Computed values

r²SCAN+rVV10 run on amorphous SiO2 with 4.1 OH per nm², reaction O-H* + HfCp2Cl2 → O-Hf(C5H5)2Cl* + HCl (HfCp2Cl2 = dichlorobis(cyclopentadienyl)hafnium) at a full inhibitor layer of bis(dimethylamino)dimethylsilane (bound by SiMe2(NMe2)2 + H* → SiC4H12N* + C2H7N; 2.1 per nm²), less one molecule per cell,, 1.45 nm² cell (remark: one patch of a glass that a learned potential made; the reference layer relaxed to a lower form; the slab has a lower form) finished: H–Cl distance between the reacting atoms in the transition state = 1.72 Å, Hf–O distance between the reacting atoms in the transition state = 2.23 Å, O–H distance between the reacting atoms in the transition state = 1.06 Å, Hf–Cl distance between the reacting atoms in the transition state = 3.14 Å
r²SCAN+rVV10 run on a-Al2O3 with a surface OH coverage of 7.2 per nm², reaction O-H* + MoO2Cl2 → O-MoO2Cl* + HCl at a full inhibitor layer of 1-octanethiol (bound by OctSH + OH* → C8H17S* + H2O; 4.5 per nm²), in-plane cell area 1.11 nm² (remark: an unconfirmed saddle; one patch of a glass that a learned potential made; the slab has a lower form) finished: H–Cl distance between the reacting atoms in the transition state = 1.37 Å, Mo–O distance between the reacting atoms in the transition state = 2.37 Å, O–H distance between the reacting atoms in the transition state = 1.66 Å, Mo–Cl distance between the reacting atoms in the transition state = 2.77 Å